Task: estimate the DFT (r2SCAN) result for Sr$_2$Pt$_4$Ga$_3$Sn (#115).
Answer: energy of formation -0.91 eV per atom

Q: What does DFT (r2SCAN) give for CaNi2Zn9 (P6/mmm)?
A: The states at the Fermi level per eV per atom of its element (Ca 3d) is 0.51, the states at the Fermi level per eV per atom of its element (Ni 3d) is 0.64 and the states at the Fermi level per eV per atom of its element (Zn 3d) is 0.008.

Q: What does r2SCAN+U give for LiCaCrF$_6$ (#163)?
A: The field gradient Vzz (F) is 7.59 ×10²¹ V/m² and the field gradient's asymmetry (F) is 0.39.

Task: estimate the DFT (r2SCAN) result for Ta$_3$Ni$_{20}$B$_6$ (#225).
Answer: colour CIELAB (L*) 80, colour CIELAB (a*) 1, colour CIELAB (b*) 5 and colour CIELAB (C*) 6